Relaxed structures from a DFT study of Sc on Ir's site at the 1/2⟨110⟩ 60° dislocation in Ir (Fm-3m)

They can include metastable forms and reference structures, such as a clean host or a free molecule. Learned potentials proposed many of the starting structures, and made any amorphous part.

The defect in the dipole's cell (Ir629Sc), relaxed in PBEsol with the first 426 atoms held:
630
Lattice="41.2196 0 -0.6772 1.2199 26.5685 0.7014 0 0 8.1259" pbc="T T T"
Ir 24.336 1.26 -0.314
Ir 26.027 3.374 -0.24
Ir 32.51 5.323 -0.163
Ir 27.737 5.492 -0.171
Ir 22.82 5.698 -0.175
Ir 40.429 3.069 -0.131
Ir 37.247 5.254 -0.142
Ir 34.148 7.5 -0.118
Ir 38.822 7.468 -0.115
Ir 29.502 7.641 -0.119
Ir 24.94 7.872 -0.109
Ir 20.484 8.04 -0.073
Ir 35.735 9.694 -0.085
Ir 40.367 9.702 -0.11
Ir 31.114 9.81 -0.072
Ir 26.536 10.019 -0.053
Ir 16.011 7.983 0.024
Ir 21.998 10.23 -0.01
Ir 28.119 12.183 -0.007
Ir 23.564 12.403 0.025
Ir 17.475 10.246 0.074
Ir 19.005 12.484 0.07
Ir 25.146 14.57 0.064
Ir 15.953 14.682 0.139
Ir 20.551 14.695 0.09
Ir 22.118 16.889 0.12
Ir 12.946 10.178 0.213
Ir 14.444 12.432 0.158
Ir 11.351 14.57 0.23
Ir 23.715 19.074 0.159
Ir 11.497 7.925 0.259
Ir 9.859 12.287 0.304
Ir 23.893 25.694 0.313
Ir 8.376 9.992 0.387
Ir 5.27 12.09 0.448
Ir 6.76 14.384 0.36
Ir 2.274 7.549 0.544
Ir 6.922 7.704 0.468
Ir 3.773 9.811 0.503
Ir 2.463 0.949 0.604
Ir 3.997 3.19 0.607
Ir 0.762 5.301 0.563
Ir 5.506 5.436 0.586
Ir 0.671 11.952 0.553
Ir 7.292 1.122 0.678
Ir 8.803 3.365 0.669
Ir 10.305 5.602 0.677
Ir 12.145 1.304 0.775
Ir 17.028 1.386 0.948
Ir 13.699 3.519 0.879
Ir 21.9 1.357 1.022
Ir 18.641 3.585 1.041
Ir 23.597 3.489 1.104
Ir 15.245 5.711 1.092
Ir 34.88 5.274 1.2
Ir 39.614 5.263 1.228
Ir 30.131 5.398 1.186
Ir 25.317 5.599 1.183
Ir 20.22 5.746 1.175
Ir 36.484 7.469 1.239
Ir 41.159 7.496 1.235
Ir 31.819 7.558 1.235
Ir 27.206 7.746 1.238
Ir 18.258 8.008 1.315
Ir 22.705 7.995 1.259
Ir 33.421 9.737 1.276
Ir 38.051 9.682 1.26
Ir 28.818 9.905 1.289
Ir 24.265 10.141 1.319
Ir 19.733 10.259 1.379
Ir 25.842 12.299 1.363
Ir 21.284 12.469 1.398
Ir 22.851 14.649 1.43
Ir 5.482 23.209 1.39
Ir 6.988 25.452 1.382
Ir 13.752 7.978 1.495
Ir 15.216 10.219 1.49
Ir 16.726 12.467 1.462
Ir 13.652 14.636 1.533
Ir 18.251 14.704 1.465
Ir 24.428 16.827 1.468
Ir 15.171 16.891 1.512
Ir 19.802 16.921 1.481
Ir 12.038 19.034 1.535
Ir 16.707 19.131 1.51
Ir 21.382 19.122 1.511
Ir 8.789 21.141 1.481
Ir 13.537 21.285 1.504
Ir 18.272 21.353 1.531
Ir 10.291 23.387 1.456
Ir 15.081 23.522 1.514
Ir 11.82 25.629 1.454
Ir 12.154 12.372 1.579
Ir 9.054 14.484 1.645
Ir 10.546 16.768 1.584
Ir 7.398 18.868 1.626
Ir 23.007 21.306 1.554
Ir 24.653 23.467 1.613
Ir 19.867 23.557 1.579
Ir 16.652 25.742 1.564
Ir 21.483 25.749 1.647
Ir 9.222 7.81 1.74
Ir 10.664 10.097 1.656
Ir 7.565 12.187 1.735
Ir 5.95 16.577 1.71
Ir 6.079 9.893 1.807
Ir 4.466 14.286 1.794
Ir 1.602 3.119 1.934
Ir 3.131 5.362 1.928
Ir 4.603 7.618 1.871
Ir 1.461 9.747 1.895
Ir 2.972 12.011 1.86
Ir 4.875 1.031 1.997
Ir 6.399 3.274 1.99
Ir 7.892 5.521 1.958
Ir 9.719 1.218 2.072
Ir 11.224 3.461 2.081
Ir 14.583 1.353 2.225
Ir 19.468 1.397 2.347
Ir 16.165 3.555 2.34
Ir 12.782 5.647 2.277
Ir 24.336 1.26 2.395
Ir 21.138 3.581 2.435
Ir 26.027 3.374 2.469
Ir 32.51 5.323 2.546
Ir 27.737 5.492 2.538
Ir 17.706 5.741 2.507
Ir 22.82 5.698 2.534
Ir 40.429 3.069 2.577
Ir 37.247 5.254 2.567
Ir 34.148 7.5 2.59
Ir 38.822 7.468 2.594
Ir 29.502 7.641 2.589
Ir 24.94 7.872 2.6
Ir 20.484 8.04 2.636
Ir 35.735 9.694 2.624
Ir 40.367 9.702 2.598
Ir 31.114 9.81 2.636
Ir 16.011 7.983 2.732
Ir 26.536 10.019 2.656
Ir 21.998 10.23 2.698
Ir 28.119 12.183 2.702
Ir 23.564 12.403 2.733
Ir 4.559 25.355 2.693
Ir 17.475 10.246 2.783
Ir 19.005 12.484 2.778
Ir 25.146 14.57 2.772
Ir 15.953 14.682 2.848
Ir 20.551 14.695 2.799
Ir 17.486 16.921 2.847
Ir 22.118 16.889 2.828
Ir 6.395 21.055 2.807
Ir 11.166 21.22 2.848
Ir 7.888 23.301 2.78
Ir 12.688 23.464 2.837
Ir 9.407 25.544 2.772
Ir 12.946 10.178 2.922
Ir 14.444 12.432 2.867
Ir 11.351 14.57 2.938
Ir 12.857 16.839 2.896
Ir 9.711 18.96 2.923
Ir 14.371 19.093 2.871
Ir 19.045 19.142 2.863
Ir 23.715 19.074 2.867
Ir 15.905 21.333 2.87
Ir 20.639 21.343 2.898
Ir 17.475 23.554 2.904
Ir 14.233 25.7 2.857
Ir 11.497 7.925 2.968
Ir 9.859 12.287 3.013
Ir 8.244 16.68 2.993
Ir 22.258 23.529 2.953
Ir 23.893 25.694 3.022
Ir 19.07 25.762 2.969
Ir 8.376 9.992 3.096
Ir 6.76 14.384 3.069
Ir 5.106 18.754 3.079
Ir 6.922 7.704 3.177
Ir 3.773 9.811 3.212
Ir 5.27 12.09 3.156
Ir 2.463 0.949 3.312
Ir 3.997 3.19 3.316
Ir 0.762 5.301 3.272
Ir 5.506 5.436 3.295
Ir 2.274 7.549 3.253
Ir 0.671 11.952 3.262
Ir 7.292 1.122 3.386
Ir 8.803 3.365 3.377
Ir 10.305 5.602 3.386
Ir 12.145 1.304 3.484
Ir 13.699 3.519 3.587
Ir 17.028 1.386 3.657
Ir 21.9 1.357 3.731
Ir 18.641 3.585 3.749
Ir 23.597 3.489 3.813
Ir 15.245 5.711 3.801
Ir 34.88 5.274 3.908
Ir 39.614 5.263 3.937
Ir 30.131 5.398 3.894
Ir 25.317 5.599 3.892
Ir 20.22 5.746 3.883
Ir 36.484 7.469 3.947
Ir 41.159 7.496 3.944
Ir 31.819 7.558 3.943
Ir 27.206 7.746 3.947
Ir 18.258 8.008 4.023
Ir 22.705 7.995 3.968
Ir 33.421 9.737 3.985
Ir 38.051 9.682 3.968
Ir 28.818 9.905 3.998
Ir 24.265 10.141 4.028
Ir 19.733 10.259 4.088
Ir 25.842 12.299 4.071
Ir 21.284 12.469 4.106
Ir 22.851 14.649 4.139
Ir 5.482 23.209 4.098
Ir 6.988 25.452 4.091
Ir 13.752 7.978 4.203
Ir 15.216 10.219 4.199
Ir 16.726 12.467 4.17
Ir 13.652 14.636 4.241
Ir 18.251 14.704 4.174
Ir 24.428 16.827 4.177
Ir 15.171 16.891 4.221
Ir 19.802 16.921 4.19
Ir 12.038 19.034 4.244
Ir 16.707 19.132 4.218
Ir 21.382 19.122 4.219
Ir 8.789 21.141 4.19
Ir 13.537 21.285 4.213
Ir 18.272 21.353 4.239
Ir 10.291 23.387 4.164
Ir 15.081 23.522 4.222
Ir 11.82 25.629 4.163
Ir 12.154 12.372 4.288
Ir 10.546 16.768 4.292
Ir 7.398 18.868 4.335
Ir 23.007 21.306 4.263
Ir 24.653 23.467 4.322
Ir 19.867 23.557 4.287
Ir 16.652 25.742 4.273
Ir 9.222 7.81 4.449
Ir 10.664 10.097 4.365
Ir 7.565 12.187 4.444
Ir 9.054 14.484 4.353
Ir 5.95 16.577 4.419
Ir 21.483 25.749 4.355
Ir 6.079 9.893 4.516
Ir 4.466 14.286 4.503
Ir 1.602 3.119 4.642
Ir 3.131 5.362 4.637
Ir 4.603 7.618 4.579
Ir 1.461 9.747 4.604
Ir 2.972 12.011 4.569
Ir 4.875 1.031 4.705
Ir 6.399 3.274 4.699
Ir 7.892 5.521 4.667
Ir 9.719 1.218 4.78
Ir 11.224 3.461 4.79
Ir 14.583 1.353 4.933
Ir 16.165 3.555 5.048
Ir 12.782 5.647 4.985
Ir 24.336 1.26 5.103
Ir 19.468 1.397 5.056
Ir 21.138 3.581 5.144
Ir 26.027 3.374 5.178
Ir 27.737 5.492 5.246
Ir 17.706 5.741 5.216
Ir 22.82 5.698 5.243
Ir 40.429 3.069 5.286
Ir 32.51 5.323 5.254
Ir 37.247 5.254 5.275
Ir 34.148 7.5 5.299
Ir 38.822 7.468 5.302
Ir 29.502 7.641 5.298
Ir 24.94 7.872 5.308
Ir 20.484 8.04 5.344
Ir 35.735 9.694 5.333
Ir 40.367 9.702 5.307
Ir 31.114 9.81 5.345
Ir 16.011 7.983 5.441
Ir 26.536 10.019 5.365
Ir 21.998 10.23 5.407
Ir 28.119 12.183 5.411
Ir 23.564 12.403 5.442
Ir 4.559 25.355 5.402
Ir 17.475 10.246 5.492
Ir 19.005 12.484 5.487
Ir 25.146 14.57 5.481
Ir 20.551 14.695 5.508
Ir 22.118 16.889 5.537
Ir 6.395 21.055 5.516
Ir 7.888 23.301 5.489
Ir 12.688 23.464 5.546
Ir 9.407 25.544 5.481
Ir 12.946 10.178 5.63
Ir 14.444 12.432 5.576
Ir 11.351 14.57 5.647
Ir 15.953 14.682 5.556
Ir 12.857 16.839 5.605
Ir 17.486 16.921 5.556
Ir 9.711 18.96 5.631
Ir 14.371 19.093 5.58
Ir 19.045 19.142 5.572
Ir 23.715 19.074 5.576
Ir 11.166 21.22 5.557
Ir 15.905 21.333 5.579
Ir 20.639 21.343 5.607
Ir 17.475 23.554 5.613
Ir 14.233 25.7 5.565
Ir 11.497 7.925 5.676
Ir 9.859 12.287 5.722
Ir 8.244 16.68 5.702
Ir 22.258 23.529 5.662
Ir 23.893 25.694 5.73
Ir 19.07 25.762 5.678
Ir 8.376 9.992 5.804
Ir 6.76 14.384 5.778
Ir 5.106 18.754 5.788
Ir 6.922 7.704 5.885
Ir 3.773 9.811 5.921
Ir 5.27 12.09 5.865
Ir 2.463 0.949 6.021
Ir 3.997 3.19 6.024
Ir 0.762 5.301 5.981
Ir 5.506 5.436 6.003
Ir 2.274 7.549 5.961
Ir 0.671 11.952 5.971
Ir 7.292 1.122 6.095
Ir 8.803 3.365 6.086
Ir 10.305 5.602 6.094
Ir 12.145 1.304 6.192
Ir 13.699 3.519 6.296
Ir 17.028 1.386 6.366
Ir 21.9 1.357 6.439
Ir 23.597 3.489 6.521
Ir 18.641 3.585 6.458
Ir 15.245 5.711 6.509
Ir 34.88 5.274 6.617
Ir 39.614 5.263 6.645
Ir 30.131 5.398 6.603
Ir 25.317 5.599 6.6
Ir 20.22 5.746 6.592
Ir 36.484 7.469 6.656
Ir 41.159 7.496 6.652
Ir 31.819 7.558 6.652
Ir 27.206 7.746 6.655
Ir 18.258 8.008 6.732
Ir 22.705 7.995 6.677
Ir 33.421 9.737 6.694
Ir 38.051 9.682 6.677
Ir 28.818 9.905 6.707
Ir 24.265 10.141 6.737
Ir 19.733 10.259 6.796
Ir 25.842 12.299 6.78
Ir 21.284 12.469 6.815
Ir 22.851 14.649 6.848
Ir 5.482 23.209 6.807
Ir 6.988 25.452 6.799
Ir 13.752 7.978 6.912
Ir 15.216 10.219 6.908
Ir 16.726 12.467 6.879
Ir 18.251 14.704 6.882
Ir 24.428 16.827 6.886
Ir 15.171 16.891 6.929
Ir 19.802 16.921 6.899
Ir 16.707 19.132 6.927
Ir 21.382 19.122 6.928
Ir 8.789 21.141 6.899
Ir 13.537 21.285 6.922
Ir 18.272 21.353 6.948
Ir 10.291 23.387 6.873
Ir 15.081 23.522 6.931
Ir 11.82 25.629 6.871
Ir 12.154 12.372 6.997
Ir 13.652 14.636 6.95
Ir 10.546 16.768 7.001
Ir 7.398 18.868 7.043
Ir 12.038 19.034 6.952
Ir 23.007 21.306 6.971
Ir 24.653 23.467 7.03
Ir 19.867 23.557 6.996
Ir 16.652 25.742 6.982
Ir 10.664 10.097 7.074
Ir 9.054 14.484 7.062
Ir 5.95 16.577 7.128
Ir 21.483 25.749 7.064
Ir 9.222 7.81 7.158
Ir 6.079 9.893 7.224
Ir 7.565 12.187 7.153
Ir 4.466 14.286 7.211
Ir 3.131 5.362 7.346
Ir 4.603 7.618 7.288
Ir 1.461 9.747 7.313
Ir 2.972 12.011 7.277
Ir 4.875 1.031 7.414
Ir 1.602 3.119 7.351
Ir 6.399 3.274 7.407
Ir 7.892 5.521 7.376
Ir 9.719 1.218 7.489
Ir 11.224 3.461 7.498
Ir 14.583 1.353 7.642
Ir 12.782 5.647 7.694
Ir 19.468 1.397 7.765
Ir 16.165 3.555 7.757
Ir 21.138 3.581 7.852
Ir 17.706 5.741 7.925
Ir 4.559 25.355 8.11
Ir 6.395 21.055 8.225
Ir 7.888 23.301 8.198
Ir 9.407 25.544 8.19
Ir 12.857 16.839 8.313
Ir 17.486 16.921 8.265
Ir 9.711 18.96 8.34
Ir 14.371 19.093 8.289
Ir 19.045 19.142 8.28
Ir 11.166 21.22 8.266
Ir 15.905 21.333 8.287
Ir 20.639 21.343 8.316
Ir 12.688 23.464 8.254
Ir 17.475 23.554 8.321
Ir 14.233 25.7 8.274
Ir 8.244 16.68 8.411
Ir 22.258 23.529 8.371
Ir 19.07 25.762 8.387
Ir 5.106 18.754 8.497
Ir 34.02 0.869 -0.258
Ir 29.19 1.041 -0.291
Ir 38.847 0.854 -0.187
Ir 35.644 3.057 -0.191
Ir 30.856 3.17 -0.222
Ir 37.293 11.898 -0.064
Ir 38.824 14.133 -0.055
Ir 40.335 16.378 -0.077
Ir 41.802 18.625 -0.06
Ir 32.691 11.983 -0.033
Ir 34.264 14.154 0.002
Ir 29.708 14.351 0.036
Ir 35.822 16.351 0.028
Ir 31.285 16.508 0.079
Ir 26.729 16.742 0.108
Ir 37.29 18.637 0.098
Ir 32.894 18.673 0.141
Ir 28.345 18.904 0.157
Sc 35.21 20.811 0.204
Ir 30.172 21.056 0.213
Ir 25.38 21.24 0.207
Ir 40.247 20.883 0.279
Ir 36.868 23.028 0.347
Ir 31.92 23.158 0.284
Ir 27.054 23.381 0.269
Ir 28.731 25.5 0.339
Ir 3.664 16.477 0.444
Ir 38.504 25.238 0.439
Ir 33.598 25.277 0.369
Ir 2.172 14.21 0.515
Ir 41.785 23.073 0.478
Ir 36.429 0.845 1.125
Ir 31.609 0.945 1.076
Ir 26.765 1.152 1.052
Ir 33.253 3.097 1.145
Ir 28.448 3.266 1.123
Ir 38.035 3.049 1.189
Ir 34.991 11.921 1.308
Ir 39.59 11.914 1.265
Ir 30.398 12.07 1.334
Ir 36.548 14.113 1.328
Ir 41.103 14.161 1.253
Ir 38.077 16.361 1.335
Ir 3.973 20.987 1.34
Ir 2.133 25.281 1.274
Ir 31.982 14.231 1.373
Ir 27.43 14.466 1.405
Ir 33.549 16.386 1.41
Ir 39.541 18.619 1.396
Ir 29.015 16.634 1.451
Ir 35.082 18.505 1.504
Ir 30.628 18.793 1.505
Ir 26.037 19 1.513
Ir 32.578 20.939 1.579
Ir 37.818 20.867 1.603
Ir 27.761 21.153 1.563
Ir 29.469 23.277 1.63
Ir 34.332 23.049 1.669
Ir 36.026 25.213 1.747
Ir 31.162 25.386 1.706
Ir 26.308 25.606 1.682
Ir 2.838 18.653 1.849
Ir 39.326 23.043 1.753
Ir 0.053 0.891 1.907
Ir 1.384 16.409 1.882
Ir 40.918 25.245 1.857
Ir 34.023 0.873 2.449
Ir 29.187 1.044 2.416
Ir 1.498 20.938 2.44
Ir 38.849 0.855 2.524
Ir 35.644 3.057 2.518
Ir 30.856 3.167 2.489
Ir 37.294 11.897 2.645
Ir 40.337 16.38 2.631
Ir 41.805 18.621 2.643
Ir 32.69 11.979 2.676
Ir 34.262 14.145 2.709
Ir 38.824 14.133 2.653
Ir 29.708 14.352 2.744
Ir 35.829 16.306 2.74
Ir 3.052 23.12 2.667
Ir 31.288 16.512 2.789
Ir 26.727 16.74 2.816
Ir 37.298 18.599 2.798
Ir 32.867 18.652 2.844
Ir 28.342 18.902 2.863
Ir 35.236 20.848 2.901
Ir 30.133 21.051 2.932
Ir 25.377 21.24 2.916
Ir 40.288 20.887 2.998
Ir 36.815 22.998 3.035
Ir 31.898 23.157 2.998
Ir 27.051 23.382 2.977
Ir 28.73 25.501 3.046
Ir 38.464 25.209 3.143
Ir 33.585 25.295 3.091
Ir 2.172 14.21 3.223
Ir 3.663 16.477 3.153
Ir 41.799 23.083 3.187
Ir 36.431 0.844 3.833
Ir 31.613 0.935 3.787
Ir 26.764 1.152 3.761
Ir 28.446 3.265 3.832
Ir 38.034 3.049 3.898
Ir 33.251 3.099 3.854
Ir 34.992 11.92 4.017
Ir 39.591 11.916 3.973
Ir 30.4 12.072 4.043
Ir 36.547 14.119 4.041
Ir 41.104 14.16 3.961
Ir 38.086 16.361 4.044
Ir 2.137 25.284 3.982
Ir 31.983 14.236 4.082
Ir 27.43 14.467 4.114
Ir 33.554 16.394 4.12
Ir 39.548 18.622 4.103
Ir 3.971 20.985 4.05
Ir 29.014 16.633 4.159
Ir 35.087 18.556 4.182
Ir 30.621 18.789 4.215
Ir 26.037 18.999 4.222
Ir 32.628 20.936 4.278
Ir 37.797 20.865 4.295
Ir 27.761 21.154 4.273
Ir 29.465 23.281 4.339
Ir 34.345 23.032 4.372
Ir 31.151 25.391 4.413
Ir 26.308 25.606 4.391
Ir 39.334 23.041 4.461
Ir 36.029 25.212 4.457
Ir 0.051 0.89 4.615
Ir 1.385 16.409 4.592
Ir 2.839 18.652 4.557
Ir 40.916 25.244 4.563
Ir 29.187 1.043 5.129
Ir 1.49 20.939 5.148
Ir 34.024 0.873 5.16
Ir 38.849 0.856 5.23
Ir 35.644 3.057 5.227
Ir 30.855 3.169 5.193
Ir 40.338 16.378 5.341
Ir 37.293 11.898 5.351
Ir 32.691 11.98 5.384
Ir 34.262 14.147 5.42
Ir 38.824 14.133 5.363
Ir 35.83 16.318 5.43
Ir 41.807 18.618 5.355
Ir 3.054 23.12 5.375
Ir 29.708 14.352 5.454
Ir 31.287 16.511 5.499
Ir 26.727 16.74 5.525
Ir 37.298 18.602 5.516
Ir 32.864 18.651 5.561
Ir 28.342 18.902 5.576
Ir 35.251 20.848 5.641
Ir 30.134 21.05 5.617
Ir 25.378 21.24 5.622
Ir 40.29 20.883 5.694
Ir 31.899 23.157 5.698
Ir 27.051 23.382 5.687
Ir 36.818 23.003 5.772
Ir 33.582 25.297 5.778
Ir 28.731 25.5 5.756
Ir 2.171 14.211 5.932
Ir 3.664 16.476 5.861
Ir 41.798 23.082 5.898
Ir 38.464 25.212 5.851
Ir 36.429 0.845 6.54
Ir 31.609 0.945 6.497
Ir 26.765 1.152 6.47
Ir 28.448 3.266 6.54
Ir 38.035 3.049 6.607
Ir 33.253 3.097 6.562
Ir 34.991 11.921 6.725
Ir 39.59 11.913 6.682
Ir 41.103 14.161 6.67
Ir 2.138 25.284 6.691
Ir 30.399 12.069 6.75
Ir 36.547 14.113 6.75
Ir 31.981 14.232 6.792
Ir 27.43 14.467 6.823
Ir 33.55 16.386 6.829
Ir 38.078 16.361 6.753
Ir 35.082 18.503 6.845
Ir 39.543 18.623 6.812
Ir 3.972 20.986 6.757
Ir 29.014 16.635 6.868
Ir 30.63 18.796 6.926
Ir 26.037 19 6.931
Ir 32.566 20.937 6.977
Ir 37.824 20.868 6.987
Ir 27.76 21.154 6.984
Ir 29.467 23.277 7.049
Ir 34.337 23.051 7.08
Ir 31.16 25.386 7.122
Ir 26.308 25.605 7.1
Ir 39.331 23.048 7.167
Ir 36.026 25.211 7.166
Ir 0.053 0.891 7.324
Ir 1.384 16.409 7.302
Ir 2.838 18.653 7.267
Ir 40.923 25.246 7.27
Ir 1.492 20.937 7.855
Ir 3.046 23.119 8.083
